{"formula": "B2 PdCu", "sg": "Pm-3m, #221", "xc": "AM05", "electronic DOS in a window of about ±0.4 eV centered on the Fermi energy [states/eV per atom]": 1.171}
{"formula": "ScGeSe", "sg": "P4/nmm", "case": "Y substituting for Sc, 25% Y", "xc": "DFT-r2SCAN", "electronic DOS in a window of about ±0.4 eV centered on the Fermi energy [states/eV per atom]": 0.364}
{"formula": "tetragonal TiCo8", "sg": "I4/mmm, #139", "case": "neutral cobalt vacancy (VCo) (next to 11 Co and 1 Ti), 27 atoms per supercell", "xc": "DFT-PBEsol", "remark": "doubtful", "electronic DOS in a window of about ±0.4 eV centered on the Fermi energy [states/eV per atom]": 1.166, "near-E_F spin polarization [%]": -55.50, "total spin magnetic moment of the cell [Bohr magnetons]": 30.72, "maximum site-projected spin moment [Bohr magnetons]": 1.553}
{"formula": "tetragonal Y5Al3C4", "sg": "P4/mbm, #127", "case": "boron on the carbon site (BC) (next to 2 Al), x_B = 12.5%", "xc": "BEEF-vdW", "electronic DOS in a window of about ±0.4 eV centered on the Fermi energy [states/eV per atom]": 0.353}
{"formula": "orthorhombic Au4SnSiSb2", "sg": "Imma, #74", "xc": "DFT-r2SCAN", "electronic DOS in a window of about ±0.4 eV centered on the Fermi energy [states/eV per atom]": 0.397, "maximum phonon frequency at Γ (simulation cell) [cm⁻¹]": 212.9}
{"formula": "monoclinic Ti2ZnGa3", "sg": "P2/m, #10", "xc": "DFT-PBEsol", "electronic DOS in a window of about ±0.4 eV centered on the Fermi energy [states/eV per atom]": 0.442}
{"formula": "orthorhombic Al8N2P4SbAs", "sg": "Amm2, #38", "xc": "DFT-HSE06", "electronic DOS in a window of about ±0.4 eV centered on the Fermi energy [states/eV per atom]": 0.027}
{"formula": "monoclinic Nb10Mo", "sg": "C2/m, #12", "case": "neutral niobium vacancy (VNb) (site 2 of 5), 33 atoms per supercell", "xc": "DFT-HSE06", "electronic DOS in a window of about ±0.4 eV centered on the Fermi energy [states/eV per atom]": 1.046}